Computed values

r²SCAN gives Zr2NiS4 (Pm) a volume per atom of 19.4 Å³/atom.